Computed values

When gaseous TiCpF2 (name: (cyclopentadienyl)difluorotitanium) is calculated with B2GP-PLYP-D3(BJ)//ωB97X-D3(BJ) (remark: not checked against measurements), the vertical ionization energy is 7.71 eV, the adiabatic ionization energy is 7.62 eV and the vertical electron affinity is 0.16 eV.

We ran PBE0-D3(BJ)//ωB97X-D3(BJ) on gaseous ZnCl2(CO) (name: carbonyldichlorozinc) (remark: not checked against measurements) and found that its vertical ionization energy is 10.87 eV, its adiabatic ionization energy is 10.43 eV, its vertical electron affinity is 0.32 eV, its adiabatic electron affinity is 1.56 eV and its anion vertical detachment energy is 2.48 eV.

We ran B2GP-PLYP-D3(BJ)//ωB97X-D3(BJ) on gaseous OCH2CF3 (name: 2,2,2-trifluoroethoxyl radical) (remark: not checked against measurements) and found that its vertical ionization energy is 11.68 eV, its adiabatic ionization energy (the cation is rearranged) is 7.80 eV, its vertical electron affinity is 2.29 eV and its anion vertical detachment energy is 2.72 eV.

When gaseous ZnMe2(PH3) (name: dimethyl(phosphine)zinc) is calculated with PBE0-D3(BJ)//ωB97X-D3(BJ) (remark: not checked against measurements), the vertical ionization energy is 8.76 eV and the adiabatic ionization energy is 7.82 eV.